Compound	Space group	System	Functional	Remark	Result
PtLiAgH2	C2/c, monoclinic	-	PET-OMat-S (machine-learned potential)	-	Hill-averaged shear modulus GH 27.68 GPa; E_VRH 73.04 GPa; highest Γ-point phonon frequency of the simulation cell 1929 cm^-1; polycrystalline Poisson's ratio ν (Hill average) 0.320; polycrystalline longitudinal elastic wave velocity vl 3.374 km s⁻¹; transverse sound velocity vt of the polycrystalline aggregate 1.738 km s⁻¹
TiMo2Si6	C222	-	r2SCAN+SOC	-	electronic DOS in a window of about ±0.4 eV centered on the Fermi energy 0.333 states/eV per atom
ordered WGe0.75Si1.25	Cm, monoclinic	vanadium incorporated on the W sublattice (site 2 of 4), substituted fraction x = 1/12	optB88-vdW	-	electronic DOS in a window of about ±0.4 eV centered on the Fermi energy 0.203 states/eV per atom
C40 TaSi2	P6222	(0001) surface, 6.6 Å film	PBE	doubtful: it includes the strain energy of another functional's geometry	γ_surf 2.38 J m⁻²
AlW2Mo3	Pm, monoclinic	-	SevenNet-0 (machine-learned potential)	-	average volume per atom 15.9 Å³ per atom
ordered BaSc2Hf0.5Zr0.5O6	Pm, monoclinic	-	LDA	doubtful: it includes the strain energy of another functional's geometry	enthalpy of mixing ΔH_mix from the Pmc21 end members BaSc2HfO6 and BaSc2ZrO6 0.162 meV per atom
Mg3Cd2Zn3Se8	Cmm2	neutral Mg vacancy (site 2 of 2), 32-atom cell	PBEsol	doubtful: the moment doesn't fit the electron count, so bands are partly filled on this k-mesh	net spin magnetization integrated over the cell 0.559 μB; largest single-site spin moment (m_max) 0.049 μB
Ta2ZnS4	P-3m1, trigonal	Ni incorporated on the Zn sublattice, substituted fraction x = 1/4	vdW-DF	doubtful: it includes the strain energy of another functional's geometry	substitutional energy -0.17 eV
Sr5Si3	Fmmm, orthorhombic	neutral Sr vacancy (4-fold site), supercell of 32 atoms	PBE	-	avg. 1NN radial relaxation around the defect (+ outward, − inward) 0.138 Å; largest displacement magnitude among host-lattice atoms 0.243 Å
ScTaRuFe	P4mm, tetragonal	-	PBEsol	-	cell parameter a 3.091 Å; c lattice constant 6.249 Å; crystallographic density Dx 10.64 g/cm³; average nearest-neighbor distance 2.650 Å; separation of the closest pair of atoms 2.597 Å
wurtzite MgTe (11-20)	P63mc, hexagonal	slab thickness = 6.8 Å	MACE-MPA-0+D3(BJ) (machine-learned potential)	-	γ_surf 0.46 J m⁻²
TiSiGe	F222	(110) surface, 8.4 Å film	PW91	-	electronic DOS in a window of about ±0.2 eV centered on the Fermi energy 0.565 states/eV per atom